Computed values

| Crystal | Case | Method | Remark | Result |
|---|---|---|---|---|
| perovskite SrGeO3 | stress-free, space group Pm-3m, pseudocubic axes a ≤ b ≤ c, single domain at 0 K and fixed strain | r2SCAN+rVV10 with PBEsol's Born charges and ε∞ | not checked against measurements; its symmetry isn't settled; the gap is narrow, which makes responses unsure | ΔD/(ε_0 ΔE) along a between E = ±1 MV/cm 20.1; induced polarization P_ind (1 MV/cm, E ∥ a) 1.69 μC/cm2; energy stored per unit volume at 1 MV/cm in the a direction 0.85 J/cm³ |
| anatase polymorph of TiO₂ | pseudomorphic (112) layer, biaxial strain ε_∥ = 0%, I41/amd, indexed on the ideal anatase cell with b ≥ a, one domain, constant-strain conditions at 0 K | r2SCAN+rVV10 with PBEsol's Born charges and ε∞ | this method missed its lab check | effective dielectric constant perpendicular to the film plane over a ±1 MV/cm field range 50.2; through-thickness polarization induced by a 1 MV/cm field 4.36 μC/cm2; energy stored per unit volume at a through-thickness field of 1 MV/cm 2.17 J/cm³ |
| perovskite BaTiO₃ with 1 Ga and 1 Nb both substituting for Ti per 8 formula units | T = 0 K, single domain, strain fixed at the zero-stress geometry, most favorable configuration found, SG Cm, pseudocubic a ≤ b ≤ c | GGA-PBEsol | the same calculation in r2SCAN+rVV10 missed its lab check; seems to include a switch that may be irreversible; the cell is polar, so this may be a frozen ferroelectric's response | ΔD/(ε_0 ΔE) along b between E = ±1 MV/cm 128; ΔP_b at 1 MV/cm (stiffer polarity) 5.73 μC/cm2; stored energy density at 1 MV/cm along the b axis for the stiffer field polarity 2.66 J/cm³; induced polarization along b at 1 MV/cm for the field polarity with the larger response 16.75 μC/cm2; volumetric capacitive energy density at 1 MV cm⁻¹ along b, for the field sign giving the larger induced polarization 7.03 J/cm³ |
| anatase-type TiO₂ with Ge occupying 7 of the Ti sites in 8 formula units | disorder modeled by one quasirandom cell (P-42m), optimized at zero stress, ideal anatase cell axes with b ≥ a, monodomain, 0 K, strain held constant | DFT-LDA | the same calculation in r2SCAN+rVV10 missed its lab check | ΔD/(ε_0 ΔE) along b between E = ±1 MV/cm 13.5; induced polarization ΔP along b at E = 1 MV/cm 1.11 μC/cm2; energy stored per unit volume in a 1 MV/cm field parallel to b 0.55 J/cm³ |
| TiO₂ (rutile) | (101) film strained 25% of the way to the lattice of RhO2, space group P21/c, the ideal rutile cell's axes, single domain at 0 K and fixed strain | r2SCAN+rVV10 with PBEsol's Born charges and ε∞ | this method missed its lab check; undoped rutile TiO2 comes out much too soft | effective dielectric constant perpendicular to the film plane over a ±1 MV/cm field range 265; through-thickness polarization induced by a 1 MV/cm field 23.39 μC/cm2; energy stored per unit volume at a through-thickness field of 1 MV/cm 10.13 J/cm³ |
| Ruddlesden-Popper form of Ba₃Sn₂O₇ | stress-free, space group I4/mmm, the ideal Ruddlesden-Popper cell's axes a ≤ b, single domain at 0 K and fixed strain | GGA-PBEsol | not checked against measurements | ΔD/(ε_0 ΔE) along b between E = ±1 MV/cm 22.2; induced polarization ΔP along b at E = 1 MV/cm 1.88 μC/cm2; energy stored per unit volume in a 1 MV/cm field parallel to b 0.94 J/cm³ |
| TiO₂:Nd,Ta (rutile, 1 Nd_Ti + 1 Ta_Ti in 8 f.u.) | stress-free P1 phase, most stable arrangement tested, ideal rutile frame with a ≤ b, single-domain state at fixed strain and 0 K | GGA-PBEsol | the same calculation in r2SCAN+rVV10 missed its lab check; functionals give different forms of the rutile cell; the cell is polar, so this may be a frozen ferroelectric's response; undoped rutile TiO2 comes out much too soft | effective dielectric constant along the c axis over a ±1 MV/cm field range 49.2; change in c-axis polarization on applying 1 MV/cm along c with the stiffer polarity 4.10 μC/cm2; electrostatic energy density stored under a c-axis field of 1 MV/cm in the stiffer sense 2.03 J/cm³; P(1 MV/cm) − P(0) along c in the softer sense 4.43 μC/cm2; energy stored per unit volume at 1 MV/cm with the field along c in the more easily polarised sense 2.25 J/cm³ |
| Ruddlesden-Popper form of Ca₂HfO₄ | (001) film at +2% biaxial strain, space group Pbca, the ideal Ruddlesden-Popper cell's axes a ≤ b, single domain at 0 K and fixed strain | r2SCAN+rVV10 with PBEsol's Born charges and ε∞ | not checked against measurements | effective dielectric constant perpendicular to the film plane over a ±1 MV/cm field range 12.8; through-thickness polarization induced by a 1 MV/cm field 1.05 μC/cm2; energy stored per unit volume at a through-thickness field of 1 MV/cm 0.52 J/cm³ |
| anatase cell of 8 TiO₂ units with nitrogen replacing 1 of the oxygen atoms and 1 H in the interstices | lowest-energy ordering found, stress-free Cm structure, ideal anatase setting with a ≤ b, clamped single-domain response at 0 K | DFT-LDA | the same calculation in r2SCAN+rVV10 missed its lab check | ΔD/(ε_0 ΔE) along b between E = ±1 MV/cm 53.1; induced polarization ΔP along b at E = 1 MV/cm 4.61 μC/cm2; energy stored per unit volume in a 1 MV/cm field parallel to b 2.29 J/cm³ |
| SrTiO₃ perovskite (1 Mg_Ti + 1 O vacancy per 4 f.u.) | lowest-energy config. found, stress = 0, SG Pm, pseudocubic a ≤ b ≤ c, single domain, 0 K, const. strain | r2SCAN+rVV10 with PBEsol's Born charges and ε∞ | this method missed its lab check; the cell is polar, so this may be a frozen ferroelectric's response; omits the quantum motion that keeps real SrTiO3 non-polar | effective dielectric constant along the c axis over a ±1 MV/cm field range 121; change in c-axis polarization on applying 1 MV/cm along c with the stiffer polarity 10.57 μC/cm2; electrostatic energy density stored under a c-axis field of 1 MV/cm in the stiffer sense 3.95 J/cm³; P(1 MV/cm) − P(0) along c in the softer sense 10.71 μC/cm2; energy stored per unit volume at 1 MV/cm with the field along c in the more easily polarised sense 3.87 J/cm³ |
| rutile TiO2 with 1 Mg for Ti and 1 O vacancy in 8 formula units | lowest arrangement found, (110) film at +2% biaxial strain, space group P1, the ideal rutile cell's axes a ≤ b, single domain at 0 K and fixed strain | DFT-LDA | the same calculation in r2SCAN+rVV10 missed its lab check; for one orientation of the dopants; the cell is polar, so this may be a frozen ferroelectric's response; undoped rutile TiO2 comes out much too soft | effective dielectric constant perpendicular to the film plane over a ±1 MV/cm field range 46.2; electric-field-induced polarisation at 1 MV/cm along the stiffer of the two film-normal directions 3.92 μC/cm2; energy-storage density W at 1 MV/cm normal to the film in the stiffer sense 1.93 J/cm³ |
| perovskite CaTiO3 with 4 La for Ca and 4 Al for Ti in 8 formula units | one quasi-random cell, stress-free, space group P1, pseudocubic axes a ≤ b ≤ c, single domain at 0 K and fixed strain | r2SCAN+rVV10 with PBEsol's Born charges and ε∞ | this method missed its lab check; the perovskite cell's tilts and polarity may come from its cation order; r2SCAN+rVV10 overestimates undoped CaTiO3's permittivity | effective dielectric constant along the c axis over a ±1 MV/cm field range 47.0; change in c-axis polarization on applying 1 MV/cm along c with the stiffer polarity 3.94 μC/cm2; electrostatic energy density stored under a c-axis field of 1 MV/cm in the stiffer sense 1.95 J/cm³; P(1 MV/cm) − P(0) along c in the softer sense 4.20 μC/cm2; energy stored per unit volume at 1 MV/cm with the field along c in the more easily polarised sense 2.12 J/cm³ |
| BaSnO₃ perovskite | (111) epilayer, in-plane strain -2%, space group R-3m, pseudocubic a ≤ b ≤ c, monodomain, strain clamped, T = 0 K | r2SCAN+rVV10 with PBEsol's Born charges and ε∞ | not checked against measurements | effective dielectric constant perpendicular to the film plane over a ±1 MV/cm field range 18.4; through-thickness polarization induced by a 1 MV/cm field 1.54 μC/cm2; energy stored per unit volume at a through-thickness field of 1 MV/cm 0.77 J/cm³ |
| SrHfO₃ perovskite | monodomain P-1 phase under 0% (110) epitaxial strain, pseudocubic axes chosen so that a ≤ b, 0 K, lattice vectors fixed | r2SCAN+rVV10 with PBEsol's Born charges and ε∞ | not checked against measurements | effective dielectric constant perpendicular to the film plane over a ±1 MV/cm field range 27.8; through-thickness polarization induced by a 1 MV/cm field 2.38 μC/cm2; energy stored per unit volume at a through-thickness field of 1 MV/cm 1.19 J/cm³ |
| CaHfO₃ perovskite | monodomain P21/m phase under +2% (001) epitaxial strain, pseudocubic axes chosen so that a ≤ b, 0 K, lattice vectors fixed | DFT-LDA | not checked against measurements | effective dielectric constant perpendicular to the film plane over a ±1 MV/cm field range 22.1; through-thickness polarization induced by a 1 MV/cm field 1.87 μC/cm2; energy stored per unit volume at a through-thickness field of 1 MV/cm 0.93 J/cm³ |
| TiO₂:N,F (rutile, 1 N_O + 1 F_O in 8 f.u.) | Cm symmetry, lowest in energy of the configurations tested, zero-stress cell, axes as in ideal rutile (a ≤ b), single domain at constant strain and 0 K | GGA-PBEsol | the same calculation in r2SCAN+rVV10 missed its lab check; the cell is polar, so this may be a frozen ferroelectric's response; undoped rutile TiO2 comes out much too soft | effective dielectric constant along the c axis over a ±1 MV/cm field range 180; change in c-axis polarization on applying 1 MV/cm along c with the stiffer polarity 15.81 μC/cm2; electrostatic energy density stored under a c-axis field of 1 MV/cm in the stiffer sense 6.85 J/cm³; P(1 MV/cm) − P(0) along c in the softer sense 15.88 μC/cm2; energy stored per unit volume at 1 MV/cm with the field along c in the more easily polarised sense 6.99 J/cm³ |
| rutile TiO₂ with 1 Sr_Ti and 1 V_O per 8-f.u. cell | Cm symmetry, lowest in energy of the configurations tested, zero-stress cell, axes as in ideal rutile (a ≤ b), single domain at constant strain and 0 K | GGA-PBEsol | the same calculation in r2SCAN+rVV10 missed its lab check; undoped rutile TiO2 comes out much too soft | ΔD/(ε_0 ΔE) along b between E = ±1 MV/cm 29.8; ΔP_b at 1 MV/cm (stiffer polarity) 2.50 μC/cm2; stored energy density at 1 MV/cm along the b axis for the stiffer field polarity 1.23 J/cm³; induced polarization along b at 1 MV/cm for the field polarity with the larger response 2.60 μC/cm2; volumetric capacitive energy density at 1 MV cm⁻¹ along b, for the field sign giving the larger induced polarization 1.29 J/cm³ |
| Sn-substituted Ruddlesden-Popper Sr₂TiO₄ (2 Sn on Ti sites per 4 f.u.) | lowest arrangement found, stress-free, space group P21/c, the ideal Ruddlesden-Popper cell's axes a ≤ b, single domain at 0 K and fixed strain | DFT-LDA | the same calculation in r2SCAN+rVV10 missed its lab check | ΔD/(ε_0 ΔE) along b between E = ±1 MV/cm 25.9; induced polarization ΔP along b at E = 1 MV/cm 2.21 μC/cm2; energy stored per unit volume in a 1 MV/cm field parallel to b 1.11 J/cm³ |
| a (110) superlattice of rock-salt MgO and BeO | 2 and 1 cation planes in turn, stress-free, space group P21/m, pseudocubic axes a ≤ b, single domain at 0 K and fixed strain | r2SCAN+rVV10 with PBEsol's Born charges and ε∞ | not checked against measurements; r2SCAN+rVV10 misses the rise in permittivity seen in real (Be,Mg)O films | finite-field dielectric constant along the stacking direction between ±1 MV/cm 7.48; field-induced out-of-plane polarization at 1 MV/cm 0.57 μC/cm2; capacitive energy density with an electric field of 1 MV/cm across the layers 0.29 J/cm³ |
| SrTiO₃ perovskite | (110) film at +1% biaxial strain, space group Cc, pseudocubic axes a ≤ b, single domain at 0 K and fixed strain | GGA-PBEsol | the same calculation in r2SCAN+rVV10 missed its lab check; seems to include a switch that may be irreversible; the cell is polar, so this may be a frozen ferroelectric's response; omits the quantum motion that keeps real SrTiO3 non-polar | effective dielectric constant perpendicular to the film plane over a ±1 MV/cm field range 286; electric-field-induced polarisation at 1 MV/cm along the stiffer of the two film-normal directions 10.55 μC/cm2; energy-storage density W at 1 MV/cm normal to the film in the stiffer sense 4.40 J/cm³ |
| rutile TiO₂ with 2 Al_Ti and 1 V_O per 16-f.u. cell | lowest arrangement found, stress-free, space group Fmm2, the ideal rutile cell's axes a ≤ b, single domain at 0 K and fixed strain | r2SCAN+rVV10 with PBEsol's Born charges and ε∞ | this method missed its lab check; functionals disagree on whether it's polar; the cell is polar, so this may be a frozen ferroelectric's response; undoped rutile TiO2 comes out much too soft | effective dielectric constant along the c axis over a ±1 MV/cm field range 218; ΔP_c at 1 MV/cm 19.21 μC/cm2; stored energy density U under an electric field of 1 MV/cm along c 6.53 J/cm³ |
| Bi-doped anatase TiO₂ with 2 Bi substituting for Ti and 1 oxygen vacancy per 12 formula units | most stable of the configurations tested, unstressed P1 structure, axes as in ideal anatase with a ≤ b, single-domain constant-strain values at 0 K | DFT-LDA | the same calculation in r2SCAN+rVV10 missed its lab check; the anatase cell is partly reconstructed | ΔD/(ε_0 ΔE) along b between E = ±1 MV/cm 29.7; ΔP_b at 1 MV/cm (stiffer polarity) 2.48 μC/cm2; stored energy density at 1 MV/cm along the b axis for the stiffer field polarity 1.23 J/cm³; induced polarization along b at 1 MV/cm for the field polarity with the larger response 2.61 μC/cm2; volumetric capacitive energy density at 1 MV cm⁻¹ along b, for the field sign giving the larger induced polarization 1.31 J/cm³ |
| Al-doped SrHfO₃ perovskite with 1 Al on Hf sites and 1 interstitial hydrogen per 8 f.u. | most favorable arrangement found, cell and ions relaxed, space group P1, pseudo-cubic axes with a ≤ b ≤ c, monodomain fixed-strain response at 0 K | r2SCAN+rVV10 with PBEsol's Born charges and ε∞ | not checked against measurements | effective dielectric constant along the c axis over a ±1 MV/cm field range 29.2; ΔP_c at 1 MV/cm 2.50 μC/cm2; stored energy density U under an electric field of 1 MV/cm along c 1.25 J/cm³ |
| perovskite SrTiO3 with 1 La for Sr and 1 Al for Ti in 4 formula units | lowest arrangement found, (001) film at 0% biaxial strain, space group P1, pseudocubic axes a ≤ b, single domain at 0 K and fixed strain | r2SCAN+rVV10 with PBEsol's Born charges and ε∞ | this method missed its lab check; for one orientation of the dopants; the cell is polar, so this may be a frozen ferroelectric's response; omits the quantum motion that keeps real SrTiO3 non-polar | effective dielectric constant perpendicular to the film plane over a ±1 MV/cm field range 60.0; electric-field-induced polarisation at 1 MV/cm along the stiffer of the two film-normal directions 5.18 μC/cm2; energy-storage density W at 1 MV/cm normal to the film in the stiffer sense 2.57 J/cm³ |